First-principles data

* beta-Si₃N₄, vacancy-Si pair (V_N–Si_N), 3-fold Si-coordinated N site (mean distance 1.73 Å) and 3-fold Si-coordinated N site (mean distance 1.74 Å), total magnetic moment 0 μB for q = +2 and 1 μB for q = +1, metastable configuration for q = +2: DD-r2SCAN (remark: such values missed their lab check) relaxation energy (charge +2, from the geometry of charge +1) 1.06 eV, Huang Rhys factor (charge +2, from the geometry of charge +1) 24, effective phonon energy (charge +2, along the +2/+1 configuration coordinate) 38 meV, relaxation energy (charge +1, from the geometry of charge +2) 1.16 eV, Huang Rhys factor (charge +1, from the geometry of charge +2) 23, effective phonon energy (charge +1, along the +2/+1 configuration coordinate) 44 meV
* wurtzite GaN (P63mc), interstitial W, net spin 1 μB at charge +3 and 2 μB at charge +2, in a metastable form at charge +2: HSE06 (remark: such values missed their lab check) relaxation energy (charge +3, from the geometry of charge +2) 0.73 eV, Huang Rhys factor (charge +3, from the geometry of charge +2) 33, effective phonon energy (charge +3, along the +3/+2 configuration coordinate) 19 meV, relaxation energy (charge +2, from the geometry of charge +3) 0.57 eV, Huang Rhys factor (charge +2, from the geometry of charge +3) 27, effective phonon energy (charge +2, along the +3/+2 configuration coordinate) 17 meV
* diamond cubic Si (Fd-3m), O-Se pair (Oᵢ–Se_Si), total magnetization (μB): 0 for q = +2, 1 for q = +1: DD-r2SCAN (remark: such values missed their lab check) relaxation energy (charge +2, from the geometry of charge +1) 0.05 eV, Huang Rhys factor (charge +2, from the geometry of charge +1) 1.8, effective phonon energy (charge +2, along the +2/+1 configuration coordinate) 27 meV, relaxation energy (charge +1, from the geometry of charge +2) 0.05 eV, Huang Rhys factor (charge +1, from the geometry of charge +2) 1.8, effective phonon energy (charge +1, along the +2/+1 configuration coordinate) 26 meV
* corundum (Al₂O₃), Ru replacing Al (Ru_Al), total magnetic moment 2 μB for q = -3 and 1 μB for q = -4, metastable configuration at q = -3: HSE06 (remark: one charge is never the lowest (negative U); an unsure charge correction; from an extrapolated curve; such values missed their lab check) relaxation energy (charge -4, from the geometry of charge -3) 2.53 eV